Calculated properties

Nb2WMo (space group C2/m) by HSE06 → density of states within about 0.2 eV of the Fermi energy 0.591 states/eV per atom, average Fermi velocity 7.490 10⁵ m/s
Co3Si (space group Fm-3m) by BLYP → density of states within about 0.2 eV of the Fermi energy 1.295 states/eV per atom, average Fermi velocity 2.043 10⁵ m/s, degree of spin polarisation around EF -67.47 %, maximum spin magnetic moment on a single atom 1.406 μB
Ga2SbB2P5 (space group Cm), same cell size and shape as Ga2AlB2P5 by LDA → density of states within about 0.2 eV of the Fermi energy 0.239 states/eV per atom
MgHfPd2 (space group Fm-3m), biaxially strained by +3% in the (111) plane, cell otherwise fixed by r2SCAN → density of states within about 0.2 eV of the Fermi energy 0.561 states/eV per atom, average Fermi velocity 6.360 10⁵ m/s, strain energy per atom 27.58 meV atom⁻¹, average in-plane normal stress (+ tensile, − compressive) 8.043 GPa
Ag2ZnGeTe4 (space group I-42m) by vdW-DF2 → density of states within about 0.2 eV of the Fermi energy 0.327 states/eV per atom
Co3PtGeSi3 (space group R3), same cell size and shape as Co3NiGeSi3 by HSE06 → density of states within about 0.2 eV of the Fermi energy 0.309 states/eV per atom
VMnIn (space group I4mm) by LDA → density of states within about 0.2 eV of the Fermi energy 1.106 states/eV per atom, average Fermi velocity 1.952 10⁵ m/s
Cr2MoVN4 (space group P3m1), +2.4% equibiaxial strain in (0001) by HSE06 → density of states within about 0.2 eV of the Fermi energy 0.359 states/eV per atom, strain energy per atom 23.28 meV atom⁻¹, average in-plane normal stress (+ tensile, − compressive) 17.23 GPa
Zr2AgCu (space group P4/mmm) by r2SCAN → density of states within about 0.2 eV of the Fermi energy 0.991 states/eV per atom, average Fermi velocity 4.274 10⁵ m/s
Pt5Au (space group P-62m), same cell size and shape as Pt5Cu by r2SCAN → density of states within about 0.2 eV of the Fermi energy 1.552 states/eV per atom, isotropically averaged Drude plasma energy 6.073 eV, ωp ∥ c 5.552 eV, ⟨ρλ⟩ (orientational average) 5.695 10⁻¹⁶ Ω m², basal-plane ρλ 5.469 10⁻¹⁶ Ω m², c-axis resistivity–mean free path product 6.207 10⁻¹⁶ Ω m²
CuSi2 (space group Fm-3m) by HSE06 → density of states within about 0.2 eV of the Fermi energy 0.310 states/eV per atom, average Fermi velocity 12.51 10⁵ m/s, c11 123.5 GPa, c12 103.8 GPa, c44 -22.49 GPa
HfCu2 (space group P6/mmm), +0.75% biaxial strain in the (0001) plane by HSEsol → density of states within about 0.2 eV of the Fermi energy 0.371 states/eV per atom, average Fermi velocity 5.605 10⁵ m/s, average in-plane normal stress (+ tensile, − compressive) 2.325 GPa
SrMgGa3 (space group I-4m2), on the lattice of SrMgAl3 by vdW-DF3-opt1 → density of states within about 0.2 eV of the Fermi energy 0.279 states/eV per atom
CaPtPb2O6 (space group Cmmm), at 5 GPa by PBEsol (remark: doubtful) → density of states within about 0.2 eV of the Fermi energy 0.239 states/eV per atom
Pd2Ag2Al (space group I4/mmm) by HSE06 → density of states within about 0.2 eV of the Fermi energy 0.214 states/eV per atom, Voigt–Reuss–Hill shear modulus 44.63 GPa, Hill Young's modulus EH 119.1 GPa, c11 189.3 GPa, c12 71.48 GPa, c13 102.8 GPa
TiWVC3 (space group P3m1), +0.5% equibiaxial strain in (10-10) by rev-vdW-DF2 → density of states within about 0.2 eV of the Fermi energy 0.484 states/eV per atom
ScZrGa (space group I4mm) by HSE12 → density of states within about 0.2 eV of the Fermi energy 0.468 states/eV per atom, average Fermi velocity 4.717 10⁵ m/s
fluorite-type AuIn2, biaxially strained by +1% in the (110) plane, cell otherwise fixed by AM05 → density of states within about 0.2 eV of the Fermi energy 0.350 states/eV per atom, average Fermi velocity 11.51 10⁵ m/s
Zr6CoIn2 (space group P-62m) by PBEsol → density of states within about 0.2 eV of the Fermi energy 1.280 states/eV per atom, Voigt–Reuss–Hill shear modulus 44.64 GPa, Hill Young's modulus EH 117.8 GPa, c11 173.3 GPa, c12 85.46 GPa, c13 73.64 GPa
TiV3C2N2 (space group I4/mmm), same cell size and shape as TiNb3C2N2 by r2SCAN → density of states within about 0.2 eV of the Fermi energy 0.810 states/eV per atom
Sc2In2S (space group R-3m) by PBEsol+SOC → density of states within about 0.2 eV of the Fermi energy 0.646 states/eV per atom
Ta4NbW (space group C2/m), -0.8% equibiaxial strain in (010) by PBEsol → density of states within about 0.2 eV of the Fermi energy 1.107 states/eV per atom, strain energy per atom 2.070 meV atom⁻¹, average in-plane normal stress (+ tensile, − compressive) -2.434 GPa
TiNbGe4 (space group F222) by HISS → density of states within about 0.2 eV of the Fermi energy 0.257 states/eV per atom
TiPdZn2 (space group Pmmn) by SCAN → density of states within about 0.2 eV of the Fermi energy 0.445 states/eV per atom